First-principles data

Compound, Symmetry, Method, Result
orthorhombic Ru₂SmCP, #63, r2SCAN, interband ε2 (0.5 eV) 35; interband ε2 (0.75 eV) 31; interband ε2 (1 eV) 31; interband ε2 (1.25 eV) 28; interband ε2 (1.5 eV) 26; interband ε2 (2 eV) 18
Sr2Cu4AgGe3, P-4m2, r2SCAN, width of hyperbolic range 0.00 eV; mean interband ε2 from 800 to 2500 nm 32
trigonal Pd₃Mn₂Sb, #164, r2SCAN, resistivity times mean free path along worst axis 21.3 ×10⁻¹⁶ Ω m²; spin polarisation of current 29 %
rhombohedral PbNa₃K₃Cl₈, #166, r2SCAN+rVV10, nearest neighbours (Na–Cl) 2.84 Å; nearest neighbours (Pb–Cl) 2.88 Å; nearest neighbours (K–Cl) 3.09 Å
In3AlTe4, Pmn21, r2SCAN+rVV10, field gradient Vzz (Al) 1.06 ×10²¹ V/m²; field gradient's asymmetry (Al) 0.33; quadrupole coupling size (Al) 3.76 MHz; highest NQR line (Al) 1.10 MHz
trigonal Fe₂NaCsI₈, #147, r2SCAN+U+rVV10, shear modulus 6.2 GPa; Young's modulus 16.0 GPa; Poisson ratio 0.28; density 4.36 g/cm³; hydrostatic bulk modulus 12.1 GPa; universal anisotropy index 0.05
rhombohedral Cd₂GeI₆, #166, r2SCAN+rVV10, electron effective mass 0.54 electron masses
monoclinic MgSr₂BaBr₈, #10, r2SCAN+rVV10, formation energy -2.19 eV per atom
rhombohedral In₃Ca₄, #166, r2SCAN, permittivity at 633 nm (ε1) -8.1; permittivity at 633 nm (ε2) 16
C9H13CuIN9S3, P-1, r2SCAN+rVV10, elastic constant (C11) 21.2 GPa; elastic constant (C12) 10.2 GPa; elastic constant (C13) 9.2 GPa; elastic constant (C22) 17.7 GPa; elastic constant (C23) 9.7 GPa; elastic constant (C33) 16.4 GPa
triclinic NaZn₂HP₂O₈, #2, r2SCAN, quadrupole coupling size (H) 0.196 MHz; highest NQR line (H) 0.154 MHz
monoclinic Na₂Fe(SO₄)₂·2H₂O, #14, r2SCAN+U, field gradient Vzz (S) -1.33 ×10²¹ V/m²; field gradient's asymmetry (S) 0.43; quadrupole coupling size (S) 2.23 MHz; highest NQR line (S) 1.15 MHz
trigonal VHfCl₆, #163, r2SCAN+U+rVV10, electron density of states mass 8.0 m_e; effective density of conduction states at 300 K 5.6e+20 per cm³; distance to the next conduction band of its spin 0.00 eV; hole mass 35 m_e; hole density of states mass 25 m_e; effective density of valence states at 300 K 3.1e+21 per cm³
rhombohedral PtBaH₆, #166, r2SCAN shifted to the HSE06 gap, refractive index at 589 nm (across c) 2.12; refractive index at 589 nm (along c) 2.13
Cs2RhBr5, I4mm, r2SCAN+rVV10, nearest neighbours (Rh–Br) 2.38 Å; nearest neighbours (Cs–Br) 3.68 Å
monoclinic C₈H₁₀N₂O₂, #4, r2SCAN+rVV10, "electrons per atom (filled shells, C 2p) 2.7; band centre from the valence band top (filled shells, C 2p) -4.91 eV; electrons per atom (filled shells, H 1s) 0.6; band centre from the valence band top (filled shells, H 1s) -5.98 eV; electrons per atom (filled shells, O 2p) 4.5; band centre from the valence band top (filled shells, O 2p) -3.89 eV"